DFT results

Calculations on orthorhombic Cs3RbC4O4 (Amm2, no. 38) with r2SCAN (remark: doubtful) yield an orientationally averaged effective hole mass (harmonic average) of 3.053 m_e.
Calculations on tetragonal BaMgBiH (P4/nmm, no. 129) with PBEsol yield an orientationally averaged effective hole mass (harmonic average) of 0.222 m_e, a VRH shear modulus G of 23.66 GPa, a Hill Young's modulus EH of 57.39 GPa, a stiffness matrix element C11 of 80.17 GPa and a stiffness matrix element C12 of 15.30 GPa.